Computed values

| formula | system | functional | remark | result |
|---|---|---|---|---|
| clean AlN(10-10) surface | ordered monolayer of the phosphonic acid C11H25O3P (R-PO(OH)2 → RPO3H* + H*, R = undecyl, H* on a surface anion), 3.24 molecules per nm², 1 per cell | optB88-vdW on rev-vdW-DF2 geometries | not checked against measurements; protons moved, so the layer isn't quite the equation's product | ΔE_rxn per molecule (vs uncoated surface + gas, negative if favourable) -7.83 eV |
| reaction Si₃H₈* → SiH₃SiHSiH₃* + H* on Ru/Si-terminated CsCl-type RuSi(110) precovered with 12.3 O per nm² | 0.97 nm² cell | harmonic transition-state theory on optB88-vdW//rev-vdW-DF2 | the same calculation in rev-vdW-DF2 missed its lab check on clean surfaces' barriers; the surface itself rearranges; the layer rearranges into a lower form than its reference; an adsorbed state may be short-lived; it may split as it lands; the layer has a lower arrangement that the search missed; the barrier may be too high, as the path starts above the reactants' lowest state; counts from the reactant's rearranged layer; the top may be too high, as its layer is in a higher form than the reactant's; the search may have missed a lower arrangement of the layer; may include a further rebuilding of the surface; a lower path, on which other bonds change too, may exist | log10 of the rate constant of the forward reaction in s⁻¹ at 200 °C 3.4; log10 of the rate constant of the forward reaction in s⁻¹ at 300 °C 4.9; log10 of the rate constant of the forward reaction in s⁻¹ at 400 °C 5.9 |